| formula | space group | functional | result |
|---|---|---|---|
| HgZn3S3Se | R3m | BEEF-vdW | elastic stiffness constant C13 35.40 GPa; elastic stiffness constant C33 110.3 GPa; elastic stiffness constant C44 20.61 GPa; Poisson's ratio from the Hill-averaged bulk and shear moduli 0.316; polycrystalline longitudinal sound velocity 4.139 km/s; v_t (polycrystal) 2.147 km/s |
| rhombohedral CaLaAsTe | R3m | GGA-PBEsol | elastic stiffness constant C13 35.84 GPa; elastic stiffness constant C33 77.59 GPa; elastic stiffness constant C44 38.31 GPa; Poisson's ratio from the Hill-averaged bulk and shear moduli 0.251; polycrystalline longitudinal sound velocity 4.190 km/s; v_t (polycrystal) 2.416 km/s |
| LaPtSb | P3m1 | GGA-PBEsol | elastic stiffness constant C13 58.15 GPa; elastic stiffness constant C33 100.1 GPa; elastic stiffness constant C44 40.11 GPa; direction-averaged Drude plasma frequency 2.896 eV; intraband plasma frequency ω_p (E ∥ ab) 2.935 eV; intraband plasma energy for polarisation parallel to the c axis 2.816 eV |
| Au2CuAl | P4/mmm | GGA-PBEsol | elastic stiffness constant C13 154.1 GPa; elastic stiffness constant C33 165.0 GPa; elastic stiffness constant C44 71.10 GPa; direction-averaged Drude plasma frequency 8.075 eV; intraband plasma frequency ω_p (E ∥ ab) 8.259 eV; intraband plasma energy for polarisation parallel to the c axis 7.693 eV |
| tetragonal RhCu2In | P4/mmm | HSE | elastic stiffness constant C13 104.7 GPa; elastic stiffness constant C33 188.6 GPa; elastic stiffness constant C44 75.31 GPa; Poisson's ratio from the Hill-averaged bulk and shear moduli 0.311; polycrystalline longitudinal sound velocity 4.787 km/s; v_t (polycrystal) 2.505 km/s |
| Zn3CoN | P4/mmm | GGA-PBEsol | elastic stiffness constant C13 100.3 GPa; elastic stiffness constant C33 338.4 GPa; elastic stiffness constant C44 23.91 GPa; maximum site-projected spin moment 0.540 Bohr magnetons; Poisson's ratio from the Hill-averaged bulk and shear moduli 0.399; polycrystalline longitudinal sound velocity 4.790 km/s |
| tetragonal Ba2ZnO2ClBr | I4mm | GAM | elastic stiffness constant C13 19.73 GPa; elastic stiffness constant C33 34.98 GPa; elastic stiffness constant C44 13.46 GPa; Poisson's ratio from the Hill-averaged bulk and shear moduli 0.282; polycrystalline longitudinal sound velocity 3.549 km/s; v_t (polycrystal) 1.954 km/s |
| TlPbI3 | R-3 | GGA-PBEsol | elastic stiffness constant C13 13.72 GPa; elastic stiffness constant C33 16.80 GPa; elastic stiffness constant C44 4.24 GPa; Poisson's ratio from the Hill-averaged bulk and shear moduli 0.422; polycrystalline longitudinal sound velocity 1.781 km/s; v_t (polycrystal) 0.653 km/s |
| tetragonal Fe6SbSi | P4/mmm | GGA-PBEsol | elastic stiffness constant C13 189.8 GPa; elastic stiffness constant C33 222.1 GPa; elastic stiffness constant C44 135.7 GPa; maximum site-projected spin moment 2.688 Bohr magnetons; Poisson's ratio from the Hill-averaged bulk and shear moduli 0.337; polycrystalline longitudinal sound velocity 6.003 km/s |
| hexagonal GaAlSe2 | P-6m2 | vdW-DF2 | elastic stiffness constant C13 8.23 GPa; elastic stiffness constant C33 27.30 GPa; elastic stiffness constant C44 5.83 GPa; Poisson's ratio from the Hill-averaged bulk and shear moduli 0.261 |
| tetragonal ScZrAl | I4mm | r²SCAN | elastic stiffness constant C13 82.33 GPa; elastic stiffness constant C33 101.8 GPa; elastic stiffness constant C44 95.61 GPa; Poisson's ratio from the Hill-averaged bulk and shear moduli 0.287; polycrystalline longitudinal sound velocity 5.809 km/s; v_t (polycrystal) 3.172 km/s |
| rhombohedral CdIn2GeO6 | R-3 | GGA-PBEsol | elastic stiffness constant C13 70.65 GPa; elastic stiffness constant C33 208.8 GPa; elastic stiffness constant C44 48.65 GPa; Poisson's ratio from the Hill-averaged bulk and shear moduli 0.307; polycrystalline longitudinal sound velocity 5.718 km/s; v_t (polycrystal) 3.020 km/s |
| tetragonal CaLaS2 | P4/mmm | r²SCAN | elastic stiffness constant C13 23.55 GPa; elastic stiffness constant C33 169.4 GPa; elastic stiffness constant C44 30.83 GPa; Poisson's ratio from the Hill-averaged bulk and shear moduli 0.253; polycrystalline longitudinal sound velocity 5.636 km/s; v_t (polycrystal) 3.242 km/s |
| rhombohedral MgCd2ZnTe4 | R3m | GGA-PBEsol | elastic stiffness constant C13 27.85 GPa; elastic stiffness constant C33 70.52 GPa; elastic stiffness constant C44 12.63 GPa; Poisson's ratio from the Hill-averaged bulk and shear moduli 0.340; polycrystalline longitudinal sound velocity 3.398 km/s; v_t (polycrystal) 1.671 km/s |
| Mg2ZrIn | P4/mmm | HSE | elastic stiffness constant C13 38.58 GPa; elastic stiffness constant C33 117.2 GPa; elastic stiffness constant C44 59.38 GPa; Poisson's ratio from the Hill-averaged bulk and shear moduli 0.220; polycrystalline longitudinal sound velocity 5.231 km/s; v_t (polycrystal) 3.134 km/s |
| rhombohedral Sc3In3YN7 | R3m | GGA-PBEsol | elastic stiffness constant C13 99.98 GPa; elastic stiffness constant C33 350.8 GPa; elastic stiffness constant C44 85.84 GPa; Poisson's ratio from the Hill-averaged bulk and shear moduli 0.264; polycrystalline longitudinal sound velocity 7.172 km/s; v_t (polycrystal) 4.064 km/s |
| Rb2CaCl4 | I4/mmm | GGA-PBEsol | elastic stiffness constant C13 9.77 GPa; elastic stiffness constant C33 39.95 GPa; elastic stiffness constant C44 6.06 GPa; Poisson's ratio from the Hill-averaged bulk and shear moduli 0.299; polycrystalline longitudinal sound velocity 3.567 km/s; v_t (polycrystal) 1.909 km/s |
| hexagonal TiAg2 | P6/mmm | GGA-PBEsol | elastic stiffness constant C13 55.42 GPa; elastic stiffness constant C33 281.0 GPa; elastic stiffness constant C44 21.99 GPa; Poisson's ratio from the Hill-averaged bulk and shear moduli 0.351; polycrystalline longitudinal sound velocity 4.596 km/s; v_t (polycrystal) 2.200 km/s |
| AgCd2GaS4 | I-42m | GGA-PBEsol | elastic stiffness constant C13 58.50 GPa; elastic stiffness constant C33 79.05 GPa; elastic stiffness constant C44 26.73 GPa; Poisson's ratio from the Hill-averaged bulk and shear moduli 0.367; polycrystalline longitudinal sound velocity 4.372 km/s; v_t (polycrystal) 2.006 km/s |
| tetragonal ScYN2 | P4/nmm | r²SCAN | elastic stiffness constant C13 92.75 GPa; elastic stiffness constant C33 359.3 GPa; elastic stiffness constant C44 144.6 GPa; Poisson's ratio from the Hill-averaged bulk and shear moduli 0.194; polycrystalline longitudinal sound velocity 8.500 km/s; v_t (polycrystal) 5.238 km/s |
| trigonal IrSF | P3m1 | vdW-DF-C09 | elastic stiffness constant C13 52.79 GPa; elastic stiffness constant C33 64.77 GPa; elastic stiffness constant C44 34.78 GPa; Poisson's ratio from the Hill-averaged bulk and shear moduli 0.274 |
| tetragonal NiCo2Pt | P4/mmm | HSE | elastic stiffness constant C13 122.3 GPa; elastic stiffness constant C33 258.7 GPa; elastic stiffness constant C44 107.1 GPa; maximum site-projected spin moment 2.284 Bohr magnetons; Poisson's ratio from the Hill-averaged bulk and shear moduli 0.282; polycrystalline longitudinal sound velocity 4.692 km/s |
| KNaPH | P3m1 | vdW-DF2 | elastic stiffness constant C13 4.28 GPa; elastic stiffness constant C33 28.57 GPa; elastic stiffness constant C44 3.61 GPa; Poisson's ratio from the Hill-averaged bulk and shear moduli 0.298; polycrystalline longitudinal sound velocity 4.182 km/s; v_t (polycrystal) 2.243 km/s |
| Mg2CuGaSe4 | I-42m | GGA-PBEsol | elastic stiffness constant C13 48.84 GPa; elastic stiffness constant C33 77.94 GPa; elastic stiffness constant C44 25.22 GPa; Poisson's ratio from the Hill-averaged bulk and shear moduli 0.345; polycrystalline longitudinal sound velocity 4.398 km/s; v_t (polycrystal) 2.138 km/s |